Calculated properties

crystal  space group  case  method  remark  ⁶⁹Ga isotropic hyperfine coupling [MHz]  dipolar hyperfine coupling T(⁶⁹Ga) (A∥ = A_iso + 2T) [MHz]
wurtzite GaN  P63mc  As on N's site next to Ca on Ga's site, charge +2, spin 1/2, about C1 symmetry, nucleus: Ga with 3 N at 1.88 to 1.89 Å, 2.79 Å from the atom with the most spin  DD-PBE0 on HSE06 geometries  the isotropic part lacks core polarization  -10.7  6.04